Si3GeO8 (space group P1) / MACE-MPA-0 (machine-learned potential) / atomic volume 18.1 Å³ per atom
Ge6SnSi (space group Pm) / DFT-r2SCAN / atomic volume 23.8 Å³ per atom